Simulation summary

Calculations on HfGa2 (001) (I41/amd) (thickness t = 6.3 Å) with vdW-DF-C09 (remark: doubtful: it includes the strain energy of another functional's geometry) yield a γ_surf of 1.66 J m⁻².
Experiment gives GaAs (zinc-blende, F-43m) a surface energy of 0.86 J/m² ((110) face). With GGA-PBEsol, we obtain for wurtzite gallium(III) arsenide (11-20) (P63mc) (thickness t = 6.0 Å) a γ_surf of 0.64 J m⁻².
Calculations on a (11-20) slab of Ni2Ge (dinickel germanide) (P63/mmc) (thickness t = 6.0 Å) with PW91 (remark: doubtful: it includes the strain energy of another functional's geometry) yield a γ_surf of 1.32 J m⁻².
In the lab, ZrO2 (tetragonal, P42/nmc) shows a mean surface energy of 0.9 J/m² (powder, nanostructure, surface enthalpy, nanocrystalline, area from XRD crystallite size, oxide melt solution calorimetry). With LDA, we obtain for a (100) slab of ZrO2 (zirconium oxide) (P42/nmc) (thickness t = 5.3 Å) a γ_surf of 1.98 J m⁻².